Simulation summary

Compound	Symmetry	Theory	Result
KSrF4	I41/amd	DFT (r2SCAN)	Sr 4d partial density of states at the Fermi level per eV per Sr atom 0.011; F 2p partial density of states at the Fermi level per eV per F atom 0.32
C6H7BrO4	P-1, no. 2	r²SCAN+rVV10	band gap pressure coefficient -11.9 meV/GPa; calculated band gap volume deformation potential 0.13 eV; calculated slope of the minimum direct gap vs. ln(V/V_0) -0.09 eV; bulk modulus of elasticity 11.1 GPa